Simulation summary

amorphous In-Zn-O with In:Zn = 1:2, Zn atom (bonded to 4 O; 3.77 Å from the defect) at an O vacancy holding one H (charge -1; as H on metal; the missing O was bonded to 1 In and 2 Zn; nearest metals Zn at 1.8 Å, Zn at 2.0 Å, In at 2.2 Å, In at 3.2 Å and Zn at 3.3 Å)
functional: LAK on r2SCAN geometries
remark: such values missed their lab check; a learned potential made the glass; it may ionize in a larger cell; metals trap two of the electrons, and in HSE06 such forms are almost never as stable as charge +1
nuclear quadrupole coupling constant C_Q of ⁶⁷Zn: 18.5 MHz